Calculated properties

- Li2HPS4 (P1): PET-OMAD-S (machine-learned potential) shear modulus (VRH average) 11.24 GPa, polycrystalline Young's modulus (Hill) 28.83 GPa, highest phonon frequency at q = 0 for the cell used in the calculation 2054 cm⁻¹, ν (Hill average) 0.282, isotropic aggregate V<sub>P</sub> 4.307 km/s, transverse wave speed c<sub>T</sub> in a polycrystalline solid 2.372 km/s